DFT results

With ωB97M-V//ωB97X-D3(BJ), we obtain for the gas-phase protolysis MoO2(acac)2 + HCOOH → MoO2(HCOO)(acac) + Hacac (Hacac: acetylacetone (enol), acac: acetylacetonate) (remark: this method missed its lab check on activation energies; the saddle lies below the separated products) an activation enthalpy at 298 K (from separated reactants, singlet path) of -10.6 kJ/mol.

With ωB97M-V//ωB97X-D3(BJ), we obtain for the homogeneous gas-phase protolytic reaction between Nb(OH)Cl4 and H2O producing Nb(OH)2Cl3 and HCl (remark: this method missed its lab check on activation energies) an activation enthalpy at 298 K (from separated reactants, singlet path) of 1.8 kJ/mol.

Calculations on gas-phase ligand exchange between SiBr4 and BCl3 to form SiBr3Cl and BBrCl2 with PW6B95-D3(BJ)//ωB97X-D3(BJ) (remark: not checked against measurements) yield an activation enthalpy at 298 K (from separated reactants, singlet path) of 133.2 kJ/mol.

With ωB97M-V//ωB97X-D3(BJ), we obtain for the gas-phase abstraction W((CH3)3CN)2(N(CH3)2)2 + OH → W(CH3C(CH2)(CH3)N)((CH3)3CN)(N(CH3)2)2 + H2O (remark: this method missed its lab check on activation energies) an activation enthalpy at 298 K (from separated reactants, doublet path) of -14.6 kJ/mol.

Calculations on gas-phase ligand exchange between Sn(C2H5)2(CH3)2 and Zn(C2H5)2 to form Sn(C2H5)3(CH3) and Zn(C2H5)(CH3) with PW6B95-D3(BJ)//ωB97X-D3(BJ) (remark: not checked against measurements) yield an activation enthalpy at 298 K (from separated reactants, singlet path) of 119.1 kJ/mol.

With r²SCAN-D4//ωB97X-D3(BJ), we obtain for the gas-phase protolysis SnCl4 + CH3SH → Sn(CH3S)Cl3 + HCl (remark: the same calculation in ωB97M-V missed its lab check on activation energies) an activation enthalpy at 298 K (from separated reactants, singlet path) of 28.1 kJ/mol.

With PBE0-D3(BJ)//ωB97X-D3(BJ), we obtain for the gas-phase oxidative addition Rh(C2H4)2(acac) + N2H4 → Rh(C2H4)2(acac)(NH2)2 (acac: acetylacetonate) (remark: the same calculation in ωB97M-V missed its lab check on activation energies; spin-contaminated) an activation enthalpy at 298 K (from separated reactants, singlet path) of 194.8 kJ/mol.

With r²SCAN-D4//ωB97X-D3(BJ), we obtain for gas-phase ligand exchange between GeH2Cl2 and SiH4 to form GeH3Cl and SiH3Cl (remark: not checked against measurements) an activation enthalpy at 298 K (from separated reactants, singlet path) of 148.6 kJ/mol.

With ωB97M-V//ωB97X-D3(BJ), we obtain for gas-phase ligand exchange between W(CH3)3Cl3 and Al(CH3)3 to form W(CH3)4Cl2 and Al(CH3)2Cl (remark: not checked against measurements) an activation enthalpy at 298 K (from separated reactants, singlet path) of -35.8 kJ/mol.

Calculations on the gas-phase protolysis Si(CH3)3(N(CH3)2) + HBr → SiBr(CH3)2(N(CH3)2) + CH4 with PBE0-D3(BJ)//ωB97X-D3(BJ) (remark: the same calculation in ωB97M-V missed its lab check on activation energies) yield an activation enthalpy at 298 K (from separated reactants, singlet path) of 94.5 kJ/mol.

With PW6B95-D3(BJ)//ωB97X-D3(BJ), we obtain for the gas-phase abstraction Ni(dmap)2 + CH3 → Ni(CH3N(CH2)CH2CH(CH3)O)(dmap) + CH4 (dmap: 1-dimethylamino-2-propoxide) (remark: the same calculation in ωB97M-V missed its lab check on activation energies; spin-contaminated) an activation enthalpy at 298 K (from separated reactants, doublet path) of 35.8 kJ/mol.

Calculations on the gas-phase oxidative addition Pt(acac)2 + CH3CH2I → Pt(C2H5)(acac)2I (acac: acetylacetonate) with r²SCAN-D4//ωB97X-D3(BJ) (remark: the same calculation in ωB97M-V missed its lab check on activation energies; backside and radical paths weren't searched) yield an activation enthalpy at 298 K (from separated reactants, singlet path) of 160.3 kJ/mol.